First-principles data

CuAuZnGeTe₄ (I-4, tetragonal) | PBEsol | lowest optical phonon at the zone centre (negative if imaginary): 36.28 cm⁻¹